Simulation summary

[DFT-r2SCAN] trimanganese dinitride (R-3c, rhombohedral): G-modulus = 69.3 GPa, Young's modulus (Y) = 171 GPa, Poisson's ratio (μ) = 0.23, ρ_calc = 5.96 g/cm^3, bulk modulus of elasticity = 106 GPa, universal anisotropy factor A_U = 0.09
[r2SCAN+rVV10] lithium aluminium amide (P21/c, monoclinic): incompressibility = 16 GPa
[r2SCAN shifted to the HSE06 gap] NaAuC2 (P4/mmm): long-wavelength refractive index = 2.20, electronic part of the relative permittivity (ε_el) = 4.82, index of refraction n for 589 nm light = 2.37, Δn (long-wavelength limit) = 0.685, birefringence value (Δn) at λ = 589 nm = 0.842, direct-transition absorption onset at α = 1 × 10⁴ cm⁻¹ = 2.88 eV
[DFT-r2SCAN] Sc4RhZn3 (Pmmm): intensity reflection coefficient at 450 nm = 43 %, intensity reflection coefficient at 550 nm = 45 %, intensity reflection coefficient at 633 nm = 50 %, intensity reflection coefficient at 650 nm = 51 %
[r2SCAN+rVV10] Cs2NaTl3Br6 (C2/m, monoclinic): E_above_hull = 58 meV/atom, crystal binding energy relative to isolated atoms = 2.96 eV per atom, ρ_calc = 5.09 g/cm^3, ΔH_f (incl. SOC) = -1.362 eV per atom
[DFT-r2SCAN] La2Mg4NiPt (Amm2, orthorhombic): colour parameter L* = 83, color coordinate a* = -2, CIELAB b* = 3, CIELAB chroma = 4
[DFT-r2SCAN] Ca2OBrF (C2/m): m_e* at 8° from a = 0.44 m_0, effective mass of electrons along the crystallographic b axis = 0.45 m_0, electron effective mass at 8° from the normal to the ab plane = 0.51 m_0
[DFT-r2SCAN] Ag5Cu3(PO4)4 (C2/c, monoclinic): total magnetic moment per atom = 0.00 μB/atom
[r2SCAN+U shifted to the HSE06 gap] ZnNiAs2O7 (P21/c): direct-transition absorption onset at α = 1 × 10⁴ cm⁻¹ = 4.65 eV, computed offset of the absorption onset above the band gap = 0.49 eV, direct-transition absorption onset at α = 10 × 10⁴ cm⁻¹ = 5.51 eV, direct absorption coefficient at 589 nm = 0.00 per μm, ideal solar cell efficiency for a 0.5 μm thick absorber with direct absorption only = 0.0 %
[r2SCAN shifted to the HSE06 gap] BaZrF6 (R-3m): ordinary-ray index of refraction at a wavelength of 589 nm = 1.53, refractive index for 589 nm light polarised parallel to the c-axis = 1.56
[r2SCAN+U] Ba3MnSb2O9 (P-3m1, trigonal): average atomic basin volume of barium from Bader analysis = 21.6 Å^3, average atomic basin volume of manganese from Bader analysis = 9.3 Å^3, average atomic basin volume of antimony from Bader analysis = 9.0 Å^3, average atomic basin volume of oxygen from Bader analysis = 13.1 Å^3
[DFT-r2SCAN] RbBa2RuO5 (Immm): V/N = 17.1 Å^3/atom